DFT results

A substitutional Cd atom in bct In (on 1 of 27 sublattice sites) was studied in LDA, where its a-axis lattice constant equals 3.350 Å, its lattice parameter c equals 4.355 Å, its doped-site bond distance d_avg, averaged over the 12 nearest neighbours equals 3.235 Å and its relative change in volume per atom equals -0.568 %.